First-principles data

| crystal | symmetry | method | result |
|---|---|---|---|
| YZr2Cu | Immm | DFT-r2SCAN | energy of formation -0.04 eV/atom |
| Zr5Mn4Cu | P4/mmm, tetragonal | DFT-r2SCAN | mean Bader basin volume (Zr) 17.5 Å³; mean Bader basin volume (Mn) 20.2 Å³; mean Bader basin volume (Cu) 18.9 Å³ |
| La2Ru2Zn3 | C2/m, monoclinic | DFT-r2SCAN | interband ε2 (3 eV) 15; interband ε2 (5 eV) 7.4 |
| InVTe3 | P21/m | r²SCAN+rVV10 | sizes of spin moments (with spin-orbit coupling, V) 2.07 μB |
| Li5MnO4 | P-1 | r²SCAN+U shifted to the HSE06 gap | refractive index at 589 nm (at 38° from a) 1.73; refractive index at 589 nm (at 46° from c) 1.90; refractive index at 589 nm (at 35° from b) 1.91 |
| ordered HfSb0.5As0.5 | P63/mmc, hexagonal | DFT-r2SCAN | mean interband ε2 from 800 to 2500 nm 34 |
| Zn14GaAl | P4/mmm | DFT-r2SCAN | plasma frequency 10.41 eV; rms Fermi velocity 14.6 ×10⁵ m/s; resistivity times mean free path 6.85 ×10⁻¹⁶ Ω m²; lowest plasma frequency 10.40 eV; highest plasma frequency 10.43 eV; resistivity times mean free path along best axis 6.84 ×10⁻¹⁶ Ω m² |
| Rb3InP2 | P-1, triclinic | r²SCAN+rVV10 | mean Bader charge (Rb) 0.74 e; mean Bader charge (In) 0.66 e; mean Bader charge (P) -1.44 e |
| RbLiPbBr4 | P21/m, monoclinic | r²SCAN + spin-orbit coupling | valence spin splitting 0.00 meV; valence spin splitting coefficient α 0.00 eV Å; conduction spin splitting 0.00 meV; conduction spin splitting coefficient α 0.00 eV Å |
| NaGaBr4 | Pnma, orthorhombic | r²SCAN + spin-orbit coupling | valence spin splitting 0.00 meV; valence spin splitting coefficient α 0.00 eV Å; conduction spin splitting 0.00 meV; conduction spin splitting coefficient α 0.00 eV Å |
| Y4MgV3O12 | P-1 | r²SCAN+U | electron density of states mass 9.0 m_e; effective density of conduction states at 300 K 6.8e+20 per cm³; distance to the next conduction band of its spin 0.00 eV; hole mass 14 m_e; hole density of states mass 9.8 m_e; effective density of valence states at 300 K 7.7e+20 per cm³ |
| Hf2Pd3Au4 | C2/m, monoclinic | DFT-r2SCAN | energy of formation -0.63 eV/atom |
| Ra4GdIr3O12 | R-3m, rhombohedral | DFT-r2SCAN | electrons per atom (filled shells, O 2p) 5.0; band centre from the Fermi level (filled shells, O 2p) -3.80 eV |
| Na2Mn2Cl7 | C2/m, monoclinic | DFT-HSE06 | calculated band gap 1.20 eV |
| Cs2Li4BiSb | Pmm2, orthorhombic | r²SCAN+rVV10 | distance to the next valence band 0.28 eV |
| Y2ScRuGa3Ge2 | Amm2 | DFT-r2SCAN | colour CIELAB (L*) 75; colour CIELAB (a*) 2; colour CIELAB (b*) -6; colour CIELAB (C*) 6 |